Computed values

Task: estimate the DD-r²SCAN result for the boron self-interstitial in c-BN (net spin 1 μB at charge +2 and 0 μB at charge +1) (remark: one charge is never the lowest (negative U); one vibration describes it poorly; such barriers missed their lab check, and real ones can be far lower).
Answer: classical h⁺ capture barrier (CCD curve crossing, q_initial = +1) 0.11 eV

Q: What does DFT-HSE06 give for substitutional iron on the aluminum site in rhombohedral AlLaO3 (net spin 4 μB at charge +1 and 5 μB at charge 0) (remark: the carrier changes its orbital on the way; from an extrapolated curve; such barriers missed their lab check, and real ones can be far lower)?
A: The classical h⁺ capture barrier (CCD curve crossing, q_initial = 0) is 0.00 eV.

Q: What does DFT-HSE06 give for substitutional zinc on the titanium site in rutile (TiO2) (net spin 1 μB at charge -1 and 0 μB at charge -2) (remark: one charge is never the lowest (negative U); depends on the cell's size; the host also self-traps holes; from an extrapolated curve; such barriers missed their lab check, and real ones can be far lower)?
A: The classical h⁺ capture barrier (CCD curve crossing, q_initial = -2) is 0.21 eV and the hole capture barrier from Marcus theory (initial charge state -2) is 0.20 eV.

Q: What does DFT-HSE06 give for a pair made of substitutional carbon on the oxygen site and substitutional lanthanum on the hafnium site in baddeleyite-type HfO2 (on the O site with 3 Hf neighbours at a mean 2.08 Å, net spin 2 μB at charge +1 and 1 μB at charge 0, in a metastable form at charge 0) (remark: it has rearranged away from the named sites; one charge is never the lowest (negative U); such barriers missed their lab check, and real ones can be far lower)?
A: The classical electron-capture energy barrier from the crossing of the configuration-coordinate curves, initial charge +1 is 0.94 eV and the activation barrier for capture of an electron at charge +1, Marcus model is 0.48 eV.

Task: estimate the DFT-r2SCAN result for Mo on Si's site in 3C-SiC (F-43m) (net spin 1 μB at charge +1 and 2 μB at charge 0) (remark: such barriers missed their lab check, and real ones can be far lower).
Answer: classical electron-capture energy barrier from the crossing of the configuration-coordinate curves, initial charge +1 0.21 eV, activation barrier for capture of an electron at charge +1, Marcus model 0.20 eV and hole capture barrier from Marcus theory (initial charge state 0) 0.34 eV

Task: estimate the DD-r²SCAN result for a pair made of substitutional sulfur on the nitrogen site and a missing nitrogen atom in wurtzite GaN (net spin 0 μB at charge +2 and 1 μB at charge +1) (remark: the pair isn't bound at some charges; from an extrapolated curve; such barriers missed their lab check, and real ones can be far lower).
Answer: classical electron-capture energy barrier from the crossing of the configuration-coordinate curves, initial charge +2 0.05 eV

Task: estimate the DFT-HSE06 result for substitutional yttrium on the tin site in rutile SnO2 (P42/mnm) (net spin 2 μB at charge +1 and 1 μB at charge 0) (remark: the carrier changes its orbital on the way; from an extrapolated curve; such barriers missed their lab check, and real ones can be far lower).
Answer: classical electron-capture energy barrier from the crossing of the configuration-coordinate curves, initial charge +1 0.28 eV, activation barrier for capture of an electron at charge +1, Marcus model 0.38 eV, classical h⁺ capture barrier (CCD curve crossing, q_initial = 0) 0.16 eV and hole capture barrier from Marcus theory (initial charge state 0) 0.17 eV

Q: What does DD-r²SCAN give for substitutional antimony on the silicon site in sinoite (Si2N2O) (net spin 1 μB at charge 0 and 0 μB at charge -1) (remark: such barriers missed their lab check, and real ones can be far lower)?
A: The classical electron-capture energy barrier from the crossing of the configuration-coordinate curves, initial charge 0 is 1.23 eV, the activation barrier for capture of an electron at charge 0, Marcus model is 1.05 eV and the hole capture barrier from Marcus theory (initial charge state -1) is 1.48 eV.

Q: What does DFT-r2SCAN give for Pt on Al's site in alpha-Al2O3 (R-3c) (net spin 0 μB at charge +1 and 1 μB at charge 0) (remark: the carrier changes its orbital on the way; from an extrapolated curve; such barriers missed their lab check, and real ones can be far lower)?
A: The classical electron-capture energy barrier from the crossing of the configuration-coordinate curves, initial charge +1 is 0.87 eV.

Task: estimate the HISS result for substitutional tin on the hafnium site in zircon-type HfSiO4 (net spin 0 μB at charge 0 and 1 μB at charge -1) (remark: one charge is never the lowest (negative U); such barriers missed their lab check, and real ones can be far lower).
Answer: classical electron-capture energy barrier from the crossing of the configuration-coordinate curves, initial charge 0 0.07 eV and activation barrier for capture of an electron at charge 0, Marcus model 0.07 eV

Task: estimate the DD-r²SCAN result for a nitrogen interstitial in ZrHfO4 (Pc) (net spin 1 μB at charge +2 and 0 μB at charge +1, in a metastable form at charge +1) (remark: the host also self-traps holes; from an extrapolated curve; such barriers missed their lab check, and real ones can be far lower).
Answer: classical h⁺ capture barrier (CCD curve crossing, q_initial = +1) 0.03 eV

Task: estimate the DFT-r2SCAN result for a pair made of substitutional carbon on the oxygen site and a copper interstitial in alpha-quartz SiO2 (net spin 0 μB at charge +3 and 1 μB at charge +2, in a metastable form at charge +2) (remark: the same atoms are lower as another defect; a lower electronic state was found; the pair isn't bound at some charges; an unsure charge correction; one vibration describes it poorly; such barriers missed their lab check, and real ones can be far lower).
Answer: classical h⁺ capture barrier (CCD curve crossing, q_initial = +2) 0.20 eV and hole capture barrier from Marcus theory (initial charge state +2) 0.15 eV

Q: What does HISS give for S on Si's site next to interstitial O in diamond cubic Si (Fd-3m) (net spin 1 μB at charge +1 and 0 μB at charge 0, in a metastable form at charge 0) (remark: from an extrapolated curve; such barriers missed their lab check, and real ones can be far lower)?
A: The classical h⁺ capture barrier (CCD curve crossing, q_initial = 0) is 1.62 eV.

Task: estimate the HISS result for Ti on La's site in hexagonal La2O3 (P-3m1) (net spin 0 μB at charge +1 and 1 μB at charge 0) (remark: the host also self-traps holes; such barriers missed their lab check, and real ones can be far lower).
Answer: classical h⁺ capture barrier (CCD curve crossing, q_initial = 0) 1.27 eV and hole capture barrier from Marcus theory (initial charge state 0) 1.07 eV

Task: estimate the DFT-r2SCAN result for substitutional mercury on the magnesium site in MgO (Fm-3m) (net spin 0 μB at charge 0 and 1 μB at charge -1) (remark: such barriers missed their lab check, and real ones can be far lower).
Answer: classical electron-capture energy barrier from the crossing of the configuration-coordinate curves, initial charge 0 0.01 eV and activation barrier for capture of an electron at charge 0, Marcus model 0.02 eV

Task: estimate the DD-r²SCAN result for a pair made of substitutional indium on the zinc site and a missing oxygen atom in wurtzite ZnO (net spin 1 μB at charge +2 and 0 μB at charge +1) (remark: one charge is never the lowest (negative U); the pair isn't bound at some charges; such barriers missed their lab check, and real ones can be far lower).
Answer: classical electron-capture energy barrier from the crossing of the configuration-coordinate curves, initial charge +2 0.60 eV, activation barrier for capture of an electron at charge +2, Marcus model 0.45 eV and hole capture barrier from Marcus theory (initial charge state +1) 0.00 eV

Q: What does HISS give for substitutional bromine on the oxygen site in beta-Ga2O3 (on the O site with 3 Ga neighbours at a mean 1.91 Å, net spin 0 μB at charge +3 and 1 μB at charge +2) (remark: one charge is never the lowest (negative U); one vibration describes it poorly; the host also self-traps holes; such barriers missed their lab check, and real ones can be far lower)?
A: The classical h⁺ capture barrier (CCD curve crossing, q_initial = +2) is 0.45 eV.

Task: estimate the DD-r²SCAN result for substitutional chlorine on the nitrogen site in wurtzite AlN (P63mc) (net spin 1 μB at charge +1 and 0 μB at charge 0, in a metastable form at charge 0) (remark: such barriers missed their lab check, and real ones can be far lower).
Answer: classical electron-capture energy barrier from the crossing of the configuration-coordinate curves, initial charge +1 0.02 eV and activation barrier for capture of an electron at charge +1, Marcus model 0.02 eV

Task: estimate the DFT-HSE06 result for a pair made of substitutional fluorine on the oxygen site and a missing indium atom in bixbyite In2O3 (Ia-3) (on the In site with 6 O neighbours at a mean 2.19 Å, net spin 2 μB at charge +2 and 1 μB at charge +1) (remark: the same atoms are lower as another defect; the carrier changes its orbital on the way; such barriers missed their lab check, and real ones can be far lower).
Answer: classical electron-capture energy barrier from the crossing of the configuration-coordinate curves, initial charge +2 0.19 eV and activation barrier for capture of an electron at charge +2, Marcus model 0.26 eV

Q: What does DD-r²SCAN give for a pair made of a substitutional arsenic dopant and a substitutional carbon dopant in Ge-I (net spin 1 μB at charge 0 and 0 μB at charge -1) (remark: the pair isn't bound at some charges; from an extrapolated curve; such barriers missed their lab check, and real ones can be far lower)?
A: The classical electron-capture energy barrier from the crossing of the configuration-coordinate curves, initial charge 0 is 0.00 eV and the classical h⁺ capture barrier (CCD curve crossing, q_initial = -1) is 0.43 eV.

Task: estimate the DFT-HSE06 result for a pair made of substitutional carbon on the silicon site and substitutional carbon on the silicon site in β-Si3N4 (net spin 0 μB at charge -2 and 1 μB at charge -3, in a metastable form at charge -2) (remark: it has rearranged away from the named sites; one charge is never the lowest (negative U); the carrier changes its orbital on the way; one vibration describes it poorly; from an extrapolated curve; such barriers missed their lab check, and real ones can be far lower).
Answer: classical electron-capture energy barrier from the crossing of the configuration-coordinate curves, initial charge -2 0.18 eV

Q: What does DFT-r2SCAN give for substitutional mercury on the titanium site in antiferrodistortive TiSrO3 (net spin 1 μB at charge -1 and 0 μB at charge -2) (remark: one charge is never the lowest (negative U); the carrier changes its orbital on the way; depends on the cell's size; may include a distortion of the host itself; from an extrapolated curve; such barriers missed their lab check, and real ones can be far lower)?
A: The classical h⁺ capture barrier (CCD curve crossing, q_initial = -2) is 0.02 eV.

Q: What does HISS give for a pair made of substitutional silicon on the arsenic site and a missing arsenic atom in ZB GaAs (net spin 0 μB at charge +2 and 1 μB at charge +1) (remark: one charge is never the lowest (negative U); from an extrapolated curve; such barriers missed their lab check, and real ones can be far lower)?
A: The classical h⁺ capture barrier (CCD curve crossing, q_initial = +1) is 0.00 eV.

Q: What does HISS give for substitutional yttrium on the zirconium site in monoclinic ZrO2 (P21/c) (net spin 2 μB at charge +1 and 1 μB at charge 0, in a metastable form at charge +1) (remark: the same atoms are lower as another defect; the host also self-traps holes; from an extrapolated curve; such barriers missed their lab check, and real ones can be far lower)?
A: The classical h⁺ capture barrier (CCD curve crossing, q_initial = 0) is 0.06 eV and the hole capture barrier from Marcus theory (initial charge state 0) is 0.07 eV.